Task: estimate the r2SCAN result for Sn₂Se₃ in R-3m, no. 166.
Answer: electronic density of states near the Fermi level (within about 0.2 eV) 0.343 states/eV per atom